{"formula": "Hg6Se4TeS", "sg": "C222", "xc": "SevenNet-l3i5 (machine-learned potential)", "lowest optical-branch frequency at the BZ center (negative for an imaginary mode) [cm-1]": 15.79}
{"formula": "Ta6V2Pt", "sg": "Immm, orthorhombic", "xc": "DFT-r2SCAN", "density [g/cm^3]": 15.32, "average nearest-neighbor distance [Å]": 2.752, "unit-cell parameter a [Å]": 3.302, "b-axis length [Å]": 9.467, "c [Å]": 9.587, "⟨dNN⟩ (Pt site, 14-fold coordination) [Å]": 2.983}
{"formula": "HfMnIr", "sg": "Imma", "xc": "BLYP", "near-Fermi-level density of states (DOS, window half-width ≈ 0.2 eV) [states/eV per atom]": 0.902, "largest atomic spin magnetic moment [μ_B]": 2.064}
{"formula": "Sn3P4", "sg": "P-43m, cubic", "case": "ε_biax = -0.8% in the (111) plane", "xc": "mBJ", "hole effective mass mh* harmonically averaged over directions [mₑ]": 0.456, "median ħω of optical transitions [eV]": 3.985}
{"formula": "KSc2NbO6", "sg": "R3", "xc": "DFT-r2SCAN", "strong-absorption edge at α = 10 × 10⁴ cm⁻¹ [eV]": 4.220, "589 nm reflectivity [%]": 13.75, "refractive index at 589 nm": 2.179, "Im(ñ) at 589 nm": 0.000, "refractive index at 193 nm": 2.280, "Im(ñ) at 193 nm": 1.234}
{"formula": "Ni2In-type CaH2", "sg": "P63/mmc", "case": "started as P63/mmc", "xc": "B3PW91", "calculated bandgap energy [eV]": 2.05}
{"formula": "Ni5CuAl4", "sg": "P4/mmm", "xc": "DFT-r2SCAN", "remark": "doubtful", "near-Fermi-level density of states (DOS, window half-width ≈ 0.2 eV) [states/eV per atom]": 0.480}
{"formula": "yttrium platinum borocarbide (YPt2B2C)", "sg": "I4/mmm, tetragonal", "case": "-1% uniaxial strain parallel to [001]", "xc": "DFT-PBEsol", "calculated bandgap energy [eV]": 0.00, "measured": "unstrained YPt2B2C (LuNi2B2C type, I4/mmm): band gap = 0 eV (a metal, no gap)"}